DFT-PBEsol run on KNa₃I₄ (space group Pm3̄m) finished: formation energy from the elements = -1.4 eV atom⁻¹
PET-OMat-S (machine-learned potential) run on Ti2RuAl (space group Fm-3m) finished: formation energy from the elements = -0.4 eV atom⁻¹
r2SCAN+SOC run on TiNbC (space group P3m1) finished: formation energy from the elements = -0.7 eV atom⁻¹
MACE-MPA-0 (machine-learned potential) run on Zr₂RuC (space group P6₃/mmc) finished: formation energy from the elements = -0.5 eV atom⁻¹